Simulation summary

Calculations on HfVSiGe (Pmm2, #25) with DFT (PBEsol) yield a density of states within about 0.2 eV of the Fermi level of 0.691 states/eV per atom. Calculations on NiAs-type MnSe (P63/mmc, #194) (uniaxial [1-100] strain of +1%, laterally clamped) with DFT (PBEsol) yield a largest spin moment on one atom of 3.937 μB. With DFT (PBEsol), we obtain for Fe3GaC (Pm-3m, #221) a net magnetic moment of 0.62 μB/atom. With DFT (PBEsol), we obtain for antiperovskite Sc3SnC a volume of 18.0 Å³/atom. With DFT (PBE), we obtain for Mo12Pt2AgAl (P2/m, #10) ((010) biaxial strain, ε = -1%) a lattice constant a of 7.006 Å, a lattice constant b of 5.047 Å, a lattice constant c of 7.015 Å, a density of 11.22 g/cm³, a mean distance to the nearest neighbour of 2.537 Å and a shortest distance from Al to its first shell of neighbours of 2.734 Å. With r2SCAN meta-GGA, we obtain for spinel Y2CdS4 (Fd-3m) a static dielectric constant of 13.0. Calculations on PbAlS2F (P4/mmm, #123) with DFT-LDA yield a volume of 17.0 Å³/atom. With DFT (PBEsol), we obtain for CaCdAsCl (P-6m2) a lattice constant a of 4.641 Å, a lattice constant c of 5.986 Å, a density of 3.909 g/cm³ and a mean distance to the nearest neighbour of 2.679 Å. Calculations on SnGeO4 (R-3m) with MACE-MPA-0 (machine-learned potential) yield a volume of 25.5 Å³/atom. Calculations on TiNbN2 (Pmm2, #25) with DFT (PBEsol) (remark: without LO-TO splitting) yield a highest zone-center phonon frequency of 581 cm-1. As measured, unstrained CsSnBrI2 (phase not stated) has an optical gap of 1.37 eV (Tauc plot). With r2SCAN meta-GGA, we obtain for CsSnBrI2 perovskite (P4/mmm) (+1.5% biaxial strain in the (001) plane) a theoretical band gap of 0.56 eV. With DFT (PBEsol), we obtain for InSc3O6 (R3, #146) a formation energy of -3.12 eV/atom. With r2SCAN+rVV10, we obtain for rock salt NbC (Fm-3m, #225) (keeping the NbN lattice) a density of states within about 0.2 eV of the Fermi level of 0.343 states/eV per atom and a mean Fermi velocity of 8.621 10⁵ m/s. When SnO2 (tetragonal, P42/mnm) is measured, the formation enthalpy is -577.63 kJ/mol (298 K). With PBE+D3(BJ), we obtain for SnO2 (P63/mmc, #194) (remark: doubtful: it includes the strain energy of another functional's geometry) a formation energy of -1.04 eV/atom. Calculations on Hf6AlSiC4 (P-6m2, #187) with SCAN (remark: doubtful: it includes the strain energy of another functional's geometry) yield a formation energy of -0.95 eV/atom. With rSCAN, we obtain for IrMoO4 (Cmmm, #65) (remark: not the ground state) a theoretical band gap of 0.00 eV.